## Zr8C3N2 (C2/m)
r²SCAN+SOC results
mean density of states in a window of roughly ±0.4 eV centred on E<sub>F</sub>: 0.393 states/eV per atom

## Mo1 S1 Te3 W1 (Pm)
SG4 results
mean density of states in a window of roughly ±0.4 eV centred on E<sub>F</sub>: 0.330 states/eV per atom

## In2 Mg3 Pd4 (P-3m1), Ga atom occupying an In lattice site, sublattice concentration 1/8
GGA-PBEsol results
mean density of states in a window of roughly ±0.4 eV centred on E<sub>F</sub>: 0.371 states/eV per atom

## YTaCo4B4 (P4/mmm)
HSE12s results
mean density of states in a window of roughly ±0.4 eV centred on E<sub>F</sub>: 0.322 states/eV per atom

## Au3Ag3In2 (Pmmm)
optB88-vdW results
mean density of states in a window of roughly ±0.4 eV centred on E<sub>F</sub>: 0.285 states/eV per atom

## P1 Rh1 Ta1 (Pnma), As atom occupying a P lattice site, sublattice concentration 1/8
GGA-PBEsol results
mean density of states in a window of roughly ±0.4 eV centred on E<sub>F</sub>: 0.560 states/eV per atom

## Ga1 Ir2 (P2/m), neutral Ga monovacancy, 24-atom simulation cell
r²SCAN results
mean density of states in a window of roughly ±0.4 eV centred on E<sub>F</sub>: 0.676 states/eV per atom

## Rh4 Si2 Y1 (P4<sub>2</sub>/mnm), neutral Si monovacancy, 28-atom simulation cell
r²SCAN results
mean density of states in a window of roughly ±0.4 eV centred on E<sub>F</sub>: 0.687 states/eV per atom